A (100) surface slab of Pd7In (approximately 8 Å thick, with Al on the outermost In sites) was studied in HISS, where its average DOS within approximately ±0.2 eV of the Fermi level equals 0.630 states/eV per atom.

rhombohedral La5As4Bi (R-3m) was studied in N12, where its average DOS within approximately ±0.2 eV of the Fermi level equals 0.188 states/eV per atom.

Within r2SCAN, rhombohedral BaNiSn2 (R-3m) is found to have an average DOS within approximately ±0.2 eV of the Fermi level of 0.412 states/eV per atom and a mean Fermi velocity ⟨vF⟩ of 5.978 10⁵ m/s.

a rhombohedral TaNiSi(10-11) slab (R-3m) (9.9 Å thick film) was studied in r2SCAN, where its average DOS within approximately ±0.2 eV of the Fermi level equals 0.665 states/eV per atom.

trigonal SrAgCu2Sb2 (P-3m1) was studied in HISS, where its average DOS within approximately ±0.2 eV of the Fermi level equals 0.376 states/eV per atom.

tetragonal CeCuOTe (P4/nmm) was studied in PBEsol+SOC, where its average DOS within approximately ±0.2 eV of the Fermi level equals 1.614 states/eV per atom, its maximum atom-resolved spin moment equals 0.847 Bohr magnetons and its largest absolute orbital contribution to an atom's magnetic moment equals 0.835 Bohr magnetons.

The (10-10) surface of NiAs-type AlP (P63/mmc) (12.4 Å film) was studied in PBEsol, where its average DOS within approximately ±0.2 eV of the Fermi level equals 0.232 states/eV per atom.

A (110) surface slab of MoRu3Si2 (about 8 Å thick, orientation given in the ordered crystal's axes, with nickel in place of the outermost ruthenium) was studied in r2SCAN, where its average DOS within approximately ±0.2 eV of the Fermi level equals 0.380 states/eV per atom.

Within r2SCAN+SOC, a tetragonal TaRh2Ga(110) slab (P4/mmm) (8.1 Å thick film) is found to have an average DOS within approximately ±0.2 eV of the Fermi level of 0.699 states/eV per atom.

a tetragonal YCo2Ge2(100) slab (I4/mmm) (5.8 Å thick film) was studied in PBEsol (remark: doubtful), where its average DOS within approximately ±0.2 eV of the Fermi level equals 0.906 states/eV per atom.

a trigonal ScAu2AgGa2(11-20) slab (P-3m1) (4.4 Å thick film) was studied in LDA, where its average DOS within approximately ±0.2 eV of the Fermi level equals 0.634 states/eV per atom.

Within LDA, the (010) surface of PdNi3 (C2/m) (6.4 Å film) is found to have an average DOS within approximately ±0.2 eV of the Fermi level of 1.843 states/eV per atom, a spin polarization ratio near the Fermi energy of -77.11 % and a maximum atom-resolved spin moment of 0.817 Bohr magnetons.

Within HSE06, a tetragonal SrRuIrGa2(100) slab (I-4m2) (6.4 Å thick film) is found to have an average DOS within approximately ±0.2 eV of the Fermi level of 0.476 states/eV per atom.

an orthorhombic LaCo2Ga5(010) slab (Immm) (6.8 Å thick film) was studied in BEEF-vdW, where its average DOS within approximately ±0.2 eV of the Fermi level equals 0.484 states/eV per atom.

The (110) surface of YScCu (I4mm) (9.4 Å film) was studied in SOGGA, where its average DOS within approximately ±0.2 eV of the Fermi level equals 1.253 states/eV per atom.

Within HSE06, a monoclinic Sr2CuGe2(010) slab (C2/m) (8.7 Å thick film) is found to have an average DOS within approximately ±0.2 eV of the Fermi level of 0.445 states/eV per atom.